Computed values

[r2SCAN meta-GGA] DyNiAl₂ (Cmcm, orthorhombic): ΔH_f = -0.7 eV/atom